Ti3Mn4Ru2Ge3 (space group I4/mmm, no. 139), u: 7.0, double counting: fixed, bands: r2scan, kelvin: 600 by r2SCAN+DMFT at 600 K with U = 7 eV and a fixed double counting -> share of the density of states projected onto magnetic ions at the poorer gap edge in dynamical mean-field theory (0 if there is no gap or a wide band sets it) 0.00 %
Zr2Mo2Si (space group P21/m) by r2SCAN -> theoretical density 7.55 g/cm^3, energy above the lowest-energy combination of other phases 78 meV atom⁻¹, cohesive energy 5.91 eV per atom, DOS at EF 0.57 per eV per atom
CoTiW2S6 (space group Cmcm, no. 63) by r2SCAN+rVV10 -> largest atom-resolved magnetic moment 2.20 μ_B, μ_0M_s 0.00 T, absolute spin polarisation at the Fermi level 0.00 %, energy gain of the FM state over the most stable alternative spin configuration -12.6 meV per magnetic atom
Sc3Ga2 (space group I4/mmm, no. 139) by r2SCAN -> incompressibility 76 GPa